Computed values

gaseous NiHI (name: hydridoiodonickel) was studied in ωB97M-V//ωB97X-D3(BJ), where its ΔE for cation relaxation from the neutral equilibrium structure to a rearranged structure equals -1.74 eV and its E(anion//anion) − E(anion//neutral) equals -0.27 eV.

Within PBEsol on r²SCAN+rVV10 geometries, Ba-doped SrTiO$_3$ perovskite (4 Ba replacing Sr per 8 f.u.) (one quasi-random cell, (001) film at 0% biaxial strain, space group Cc, pseudocubic axes a ≤ b) (remark: this method missed its lab check; for one orientation of the dopants) is found to have a high-frequency dielectric constant along a of 6.12, an ε$_∞$ along b of 6.12 and an ε^∞_cc of 6.13.

Within DFT-r2SCAN, wurtzite GaN with Ca on 8.33% of the cation sites and Zr on 8.33% of the cation sites ((0001) film at -2% biaxial strain, one quasi-random Ga40Ca4Zr4N48 cell) (remark: not checked against measurements) is found to have a longitudinal sound velocity v$_{33}$^D of 7.59 km s⁻¹.

adsorbed Ti(NH$_2$)Cl$_4$ on N/Ti-terminated TiN(100) was studied in optB88-vdW//rev-vdW-DF2 (remark: the same calculation in rev-vdW-DF2 missed its lab check), where its formation energy referenced to solid Ti and gas-phase HCl, NH$_3$ and H$_2$ equals -9.47 eV.

single Zn atom on suspended graphene with one C vacancy and N substituted at all 3 rim sites was studied in rev-vdW-DF2 on r²SCAN+rVV10 geometries (remark: the same calculation in r2SCAN+rVV10 missed its lab check), where its maximum binding energy over all sites, relative to the free atom (positive = bound) equals 1.57 eV, its energy at the penetration transition state, referenced to the free atom equals -0.26 eV, its energy at the most stable site relative to an adatom on the pristine sheet equals -1.45 eV and its ΔE$_{TS}$ for passing through the sheet (ref. adatom on pristine sheet) equals -0.14 eV.

Hexafluoroacetylacetone (enol) adsorbed on bare (0001) face of ruthenium (in-plane cell area 1.01 nm², pressure of the gas 10 Pa) was studied in transition-state theory on r²SCAN+rVV10, where its base-10 logarithm of the equilibrium fractional coverage of the intact adsorbate at 250 °C, without reactions equals 0.0.

Within HSE06 (partly with r²SCAN force constants) + T-matrix and Boltzmann transport, a Si-on-Ge substitution in argutite (germanium(IV) oxide) (defect charge q = 0, n$_{def}$ = 1 × 10^20 cm^-3, orientation-averaged) (remark: the same calculation in r2SCAN missed its lab check) is found to have a lattice contribution to thermal conductivity at room temperature including boundary scattering with L$_b$ = 20 nm of 14.2 W/(m K), a lattice contribution to thermal conductivity at room temperature including boundary scattering with L$_b$ = 100 nm of 25.5 W/(m K) and a lattice contribution to thermal conductivity at room temperature including boundary scattering with L$_b$ = 1000 nm of 39.3 W/(m K).

Within rev-vdW-DF2, CH2CHCHCHCHCH adsorbed on Cu(111) (remark: this method missed its lab check) is found to have a formation energy w.r.t. CH$_4$(g) + H$_2$(g) of 6.89 eV.

Within DFT-r2SCAN, a single H trapped at an O vacancy in amorphous Ga–Zn–O with an Ga:Zn cation ratio of 1:5 (q = 0, H–Zn = 1.62 and 1.73 Å, nearest O at 2.55 Å from H) (remark: a learned potential made the glass) is found to have a H Bader charge of -0.44 e.

Si$_2$H$_6$(ads) → SiH$_3$SiH$_2$(ads) + H(ads) on Mo(110) at a Cl precoverage of 8.9 nm⁻² (in-plane cell area 1.12 nm²) was studied in harmonic transition-state theory on optB88-vdW//rev-vdW-DF2 (remark: the same calculation in rev-vdW-DF2 missed its lab check on clean surfaces' barriers; an adsorbed state may be short-lived; the layer rearranges into a higher form than its reference, and a lower one may exist; the barrier may be far too high, as the top wasn't joined to the reactant; getting through the layer probably has a higher barrier; no saddle, as the path falls straight to the products), where its lg(k$_{fwd}$/s⁻¹) at 200 °C equals 1.4, its lg(k$_{fwd}$/s⁻¹) at 300 °C equals 2.9 and its lg(k$_{fwd}$/s⁻¹) at 400 °C equals 4.0.

Within r²SCAN with HSE06 band edges, a C-on-Hf substitution in hafnium zirconate (P2$_1$, No. 4) (alloy with an ordered atomic arrangement) (remark: an unsure finite-size correction; a charge may not be stable; the host's gap may be too narrow) is found to have a (3-/4-) CTL above the VBM of 4.81 eV and a (3-/4-) CTL below the CBM of 0.90 eV.

the Ti-terminated rock-salt TiN(111) / bcc Mo(110) junction (layers bottom-up, 9:10 surface cells, max. strain 0.7%, close-packed directions parallel) was studied in DFT-r2SCAN (remark: an idealized interface), where its bottom TiN net charge per area (Bader partitioning) equals 6.1 e/nm² and its net charge per unit area of the top Mo from Bader analysis equals -6.1 e/nm².

Within r²SCAN+rVV10, a full inhibitor layer of hexanethiol (bound by HexSH + OH* → C6H13S* + H2O) on amorphous HfO$_2$ film surface with an areal OH density of 6.7/nm² (inhibitor coverage 4.2 nm⁻² (molecules), 1.19 nm² cell) (remark: one patch of a glass that a learned potential made; the full layer is unfavourable at 200 °C and 100 Pa) is found to have an average S-Hf distance in the surface bonds of 2.65 Å, a mean fragment charge (Bader) for the largest adsorbed piece of a molecule of -0.59 e and a change in surface dipole moment per simulation cell from the uninhibited surface (positive when its positive end faces outward) of -0.28 e Å.

the gas-phase reaction Cu(hfac)(PEt3) → Cu(hfac) + PEt3 (hfac: hexafluoroacetylacetonato) was studied in ωB97M-V//PBE0-D3(BJ) (remark: this method missed its lab check), where its bond-breaking enthalpy at 298 K equals 196.9 kJ mol⁻¹, its reaction Gibbs free energy at 298 K and 1 bar equals 149 kJ mol⁻¹, its reaction Gibbs free energy at 500 K and 1 bar equals 112 kJ mol⁻¹ and its reaction Gibbs free energy at 700 K and 1 bar equals 75 kJ mol⁻¹.

Within DFT-r2SCAN, an In atom (bonded to 6 O; 3.15 Å from the defect) at interstitial H (charge -1; as H on metal; nearest metals In at 1.9 Å, Zn at 1.9 Å, Zn at 3.0 Å, In at 3.1 Å and In at 3.3 Å) in amorphous In-Ga-Zn oxide (In:Ga:Zn = 5:1:6) (remark: such values missed their lab check, which had only other elements; a learned potential made the glass; usually not the lowest form at this charge) is found to have a ¹¹⁵In NQCC (C_Q) of -182 MHz and an EFG asymmetry parameter η of 0.55.

gaseous TiH3(SH) (name: trihydrido(sulfanyl)titanium) was studied in binary-encounter-Bethe (BEB) theory on Hartree-Fock orbitals with an ωB97M-V threshold (remark: not checked against measurements; Hartree-Fock's electronic state may differ from DFT's), where its maximum total electron ionization cross section σ$_{max}$ equals 8.64 Å² and its energy of the electron-impact ionisation cross-section maximum equals 66 eV.